First-principles data

Ni15SiAl16 (space group Fm-3m) by HSE06 → density of states within about 0.4 eV of the Fermi level 0.262 states/eV per atom
Sr2AuAg3Al4 (space group P-4m2), neutral Ag-on-Al antisite (site 2 of 3), 30-atom cell by HSE06 → density of states within about 0.4 eV of the Fermi level 0.413 states/eV per atom